Calculated properties

TaN (tantalum mononitride) (space group P-62m, #189), migration of the Br interstitial, stable configuration: substitutional Br on the N sublattice plus the ejected N atom; RPBE on rescaled r2SCAN geometries (remark: not checked against measurements; the small cell strains the interstitial, raising its energy; the small cell strains the saddle, raising its energy; a lower path may have been missed); migration barrier for diffusion along [001] (without zero-point energy) 3.33 eV; migration barrier for diffusion along [001] (with zero-point energy from r2SCAN) 3.32 eV